Calculations on an O atom (bonded to Ru, and to Hf of the surface) of intact adsorbed RuO4 on fluorinated monoclinic HfO2(001) surface with 7.6 bridging F atoms per nm² (surface coverage 0.95 nm⁻²) with r2SCAN on r2SCAN+rVV10 geometries (remark: one of several forms of this termination; the surface is metastable, as it has a lower form; less sure, as electrons probably drifted into a level that the hole pulls down) yield a net Bader charge of the core-ionized oxygen atom, core-hole charge included of -0.52 e and an adsorbate's uptake of Bader electrons in response to core ionisation (overstates the charge transfer) of 0.40.
Calculations on an O–La defect pair (O_i–La_Al) in α-aluminium oxide (R-3c) (net charge 0 e) with r2SCAN yield a net atomic charge from Bader analysis for one O atom 3.6 Å from the center of the defect of -1.67 e and a net atomic charge from Bader analysis for one O atom 4.0 Å from the center of the defect of -1.66 e.
Calculations on a vacancy–P defect pair (V_O–P_Si) in zircon (ZrSiO4) (net charge +1 e) with r2SCAN yield a net atomic charge from Bader analysis for one O atom 3.1 Å from the center of the defect of -1.49 e, a net atomic charge from Bader analysis for one Si atom 3.3 Å from the center of the defect of 3.19 e, a net atomic charge from Bader analysis for one O atom 3.4 Å from the center of the defect of -1.49 e, a 2-atom average of the O net atomic charge (Bader) at 3.6 Å from the defect center of -1.48 e, a net atomic charge from Bader analysis for one Zr atom 3.6 Å from the center of the defect of 2.76 e and a net atomic charge from Bader analysis for one O atom 4.0 Å from the center of the defect of -1.47 e.
With r2SCAN on r2SCAN+rVV10 geometries, we obtain for a surface O atom (bonded to 2 H and Al; donating an H bond to F, donating an H bond to O; level with the adsorbate-free surface's top heavy atom) beside reacted HF (split into F (with no bond to the surface) and H (on O)) on AlN(0001), with OH on three in four of the top Al atoms and H2O on the rest (coverage 1.00 per nm²) (remark: the slab has an unscreened polarization field; the surface is metastable, as it has a lower form; other products may be lower) a net Bader charge of the oxygen atom in the ground state of -1.48 e and a net Bader charge of the core-ionized oxygen atom, core-hole charge included of -0.88 e.
Calculations on a Si–Al defect pair (Si_Ge–Al_Ge) in quartz-type germanium oxide (net charge -1 e) with r2SCAN yield a net atomic charge from Bader analysis for one O atom 3.5 Å from the center of the defect of -1.26 e, a net atomic charge from Bader analysis for one Ge atom 3.5 Å from the center of the defect of 2.53 e, a net atomic charge from Bader analysis for one Ge atom 3.6 Å from the center of the defect of 2.51 e, a 2-atom average of the Ge net atomic charge (Bader) at 3.8 Å from the defect center of 2.52 e, a net atomic charge from Bader analysis for one Ge atom 4.1 Å from the center of the defect of 2.53 e and a net atomic charge from Bader analysis for one Ge atom 4.5 Å from the center of the defect of 2.50 e.
With r2SCAN on r2SCAN+rVV10 geometries, we obtain for a surface O atom (bonded to 3 Zr, and to Zr of the adsorbate; 0.8 Å below the adsorbate-free surface's top heavy atom) beside the adsorbed product of the step O-Zr(C5H5)(NMe2)2* + O3 → O-Zr(C5H5)(NMe2)(NMeCH2-OOOH)* (earlier: ZrCp(NMe2)3 binds at O-H and loses NMe2 as HNMe2) on (-111)-oriented monoclinic ZrO2 after surface hydroxylation (4.5 × 10¹⁴ OH/cm² in bridging sites) (surface coverage 0.75 nm⁻²) (remark: the product may have lower forms) a net Bader charge of the oxygen atom in the ground state of -1.36 e and a net Bader charge of the core-ionized oxygen atom, core-hole charge included of -0.84 e.
With r2SCAN on r2SCAN+rVV10 geometries, we obtain for an O atom (bonded to C, and to Zn of the surface; accepting an H bond from O; one of 2 alike) of intact adsorbed CO2 on hydroxylated (0001) surface of wurtzite ZnO with 5.6 bridging OH groups per nm² (surface coverage 0.92 nm⁻²) (remark: the slab has an unscreened polarization field; a bond of the surface opens) a net Bader charge of the oxygen atom in the ground state of -1.26 e, a net Bader charge of the core-ionized oxygen atom, core-hole charge included of -0.72 e and an adsorbate's uptake of Bader electrons in response to core ionisation (overstates the charge transfer) of 0.37.
Calculations on a surface O atom (bonded to H and 3 La; 0.3 Å below the adsorbate-free surface's top heavy atom; one of 2 alike) beside reacted SiCl4 (split into Cl3Si (on O) and Cl (on La)) on hydroxylated hexagonal La2O3(0001) (10.0 OH/nm²) (surface coverage 0.83 nm⁻²) with r2SCAN on r2SCAN+rVV10 geometries (remark: one of several forms of this termination; the surface is metastable, as it has a lower form; other products may be lower) yield a net Bader charge of the oxygen atom in the ground state of -1.36 e and a peak-to-peak variation of the initial-state oxygen 1s shift among like atoms of 0.20 eV.
Calculations on an O atom (in C3HCoNO4; bonded to N, and to Si of the surface) of reacted Co(CO)3(NO) (turned into C3HCoNO4 (with H from the slab, on Si)) on OH/H-terminated Si(100)-(2×1) (one of each per dimer, all OH on the same side of the dimer row) (surface coverage 0.85 nm⁻²) with r2SCAN on r2SCAN+rVV10 geometries (remark: the surface is metastable, as it has a lower form; other products may be lower) yield a net Bader charge of the oxygen atom in the ground state of -0.98 e.
Calculations on a Zn–Hf defect pair (Zn_In–Hf_In) in cubic indium sesquioxide (charge 0, on the In site with 6 O at 2.13 to 2.23 Å and the In site with 6 O at 2.18 Å, atom: O with 1 Hf at 2.12 Å, 2 In at 2.13 to 2.19 Å and 1 Zn at 2.24 Å, 2.1 Å from the defect) with r2SCAN yield a net Bader charge on O in the ground state of -1.31 e and a change in O Bader charge relative to the perfect crystal of -0.02 e.
Calculations on an O atom (bonded to 4 Cu of the surface) of adsorbed atomic O on Cu(100) (clean surface) (surface coverage 0.99 nm⁻²) with r2SCAN on r2SCAN+rVV10 geometries yield a net Bader charge of the oxygen atom in the ground state of -1.06 e, a net Bader charge of the core-ionized oxygen atom, core-hole charge included of -0.76 e and an adsorbate's uptake of Bader electrons in response to core ionisation (overstates the charge transfer) of 0.70.
With r2SCAN, we obtain for a Zr–Mg defect pair (Zr_Sc–Mg_Sc) in cubic scandium(III) oxide (Ia-3) (Q = 0 e, one Sc site with CN = 6, d(Sc–O) = 2.12 Å, the other with CN = 6, d(Sc–O) = 2.08–2.16 Å) a 2-atom average of the O net atomic charge (Bader) at 1.4 Å from the defect center of -1.40 e, a net atomic charge from Bader analysis for one O atom 2.5 Å from the center of the defect of -1.41 e, a 3-atom average of the O net atomic charge (Bader) at 2.8 Å from the defect center of -1.39 e, a net atomic charge from Bader analysis for one Sc atom 2.8 Å from the center of the defect of 2.07 e, a net atomic charge from Bader analysis for one O atom 3.1 Å from the center of the defect of -1.38 e and a 2-atom average of the O net atomic charge (Bader) at 3.5 Å from the defect center of -1.41 e.
With r2SCAN, we obtain for C on O's site next to interstitial K in alpha-quartz SiO2 (P3221) (charge -1) a net atomic charge from Bader analysis for one O atom 3.7 Å from the center of the defect of -1.61 e, a net atomic charge from Bader analysis for one Si atom 4.2 Å from the center of the defect of 3.23 e, a net atomic charge from Bader analysis for one O atom 4.2 Å from the center of the defect of -1.62 e, a net atomic charge from Bader analysis for one Si atom 4.4 Å from the center of the defect of 3.11 e, a net atomic charge from Bader analysis for one Si atom 4.5 Å from the center of the defect of 3.11 e and a net atomic charge from Bader analysis for one O atom 4.7 Å from the center of the defect of -1.60 e.
Calculations on a surface O atom (bonded to Ga, and to Zr of the adsorbate; 0.4 Å below the adsorbate-free surface's top heavy atom) beside the adsorbed product of the step O-H* + O-Zr(NEtMe)3* → (O)2Zr(NEtMe)2* + HNEtMe (earlier: Zr(NEtMe)4 binds at O-H and loses NEtMe as HNEtMe) on amorphous InGaZnO4 surface at a coverage of 6.9 OH per nm² (surface coverage 0.86 nm⁻²) with r2SCAN on r2SCAN+rVV10 geometries (remark: one small patch, and a learned potential made the glass; the surface is metastable, as it has a lower form; the product may have lower forms) yield a net Bader charge of the oxygen atom in the ground state of -1.27 e and a net Bader charge of the core-ionized oxygen atom, core-hole charge included of -0.76 e.
Calculations on an O atom (bonded to C) of intact adsorbed CO on pristine β-Si3N4(10-10) (surface coverage 0.76 nm⁻²) with r2SCAN on r2SCAN+rVV10 geometries (remark: a bond of the surface opens; less sure, as electrons probably drifted into a level that the hole pulls down) yield a net Bader charge of the core-ionized oxygen atom, core-hole charge included of -0.67 e and an adsorbate's uptake of Bader electrons in response to core ionisation (overstates the charge transfer) of 0.70.
With r2SCAN, we obtain for a Zn–Ge defect pair (Zn_Ga–Ge_Ga) in monoclinic gallia (charge 0, on the Ga site with 4 O at 1.84 to 1.87 Å, atom: O with 1 Ge at 1.74 Å, 1 Ga at 1.94 Å and 1 Zn at 1.97 Å, 1.7 Å from the defect) a net Bader charge on O in the ground state of -1.29 e and a change in O Bader charge relative to the perfect crystal of 0.01 e.
Calculations on a surface O atom (bonded to 3 Cu, and to Si of the adsorbate; level with the adsorbate-free surface's top heavy atom) beside reacted SiH2Cl2 (split into ClH2Si (on Cu and O) and Cl (on Cu)) on bare Cu2O(111) (coverage 0.81 per nm²) with r2SCAN on r2SCAN+rVV10 geometries (remark: another termination may be more stable; the surface is metastable, as it has a lower form; includes a rearrangement of the slab; other products may be lower) yield a net Bader charge of the oxygen atom in the ground state of -1.42 e and a net Bader charge of the core-ionized oxygen atom, core-hole charge included of -0.90 e.
With r2SCAN on r2SCAN+rVV10 geometries, we obtain for a surface O atom (bonded to H and Ti, and to Mo of the adsorbate; donating an H bond to O; 0.1 Å above the adsorbate-free surface's top heavy atom) beside intact adsorbed MoOCl4 on anatase TiO2(001) hydroxylated to 4.7 terminal OH groups/nm² (surface coverage 0.78 nm⁻²) (remark: the real surface's full reconstruction is left out) a net Bader charge of the oxygen atom in the ground state of -1.27 e and a net Bader charge of the core-ionized oxygen atom, core-hole charge included of -0.83 e.
With r2SCAN, we obtain for Al on Hf's site next to F on O's site in HfZrO4 (Pc) (polar orthorhombic phase, Hf and Zr in alternate (001) planes, charge -2, on the O site with 2 Hf at 2.04 to 2.13 Å and 1 Zr at 2.17 Å) a Bader charge on a single O atom at 2.9 Å from the defect centre, the higher of 2 distinct values there of -1.31 e, a net atomic charge from Bader analysis for one Hf atom 3.1 Å from the center of the defect of 2.64 e, a net atomic charge from Bader analysis for one O atom 3.2 Å from the center of the defect of -1.33 e, a net atomic charge from Bader analysis for one O atom 3.3 Å from the center of the defect of -1.32 e, a net atomic charge from Bader analysis for one Zr atom 3.3 Å from the center of the defect of 2.18 e and a net atomic charge from Bader analysis for one O atom 3.5 Å from the center of the defect of -1.35 e.
With r2SCAN, we obtain for La on Hf's site next to P on Si's site in HfSiO4 (I41/amd) (charge -2, atom: O with 1 P at 1.57 Å, 1 Hf at 2.22 Å and 1 La at 2.34 Å, 1.5 Å from the defect) a net Bader charge on O in the ground state of -1.47 e and a change in O Bader charge relative to the perfect crystal of 0.01 e.
Calculations on an O atom (bonded to C, and to W of the surface; one of 2 alike) of intact adsorbed tricarbonyl(1,3-cyclohexadiene)ruthenium on W(110) (clean surface) (surface coverage 0.88 nm⁻²) with r2SCAN on r2SCAN+rVV10 geometries (remark: partly dissociated, with a bond stretched by over 18%) yield a net Bader charge of the oxygen atom in the ground state of -1.14 e, a net Bader charge of the core-ionized oxygen atom, core-hole charge included of -0.75 e and an adsorbate's uptake of Bader electrons in response to core ionisation (overstates the charge transfer) of 0.83.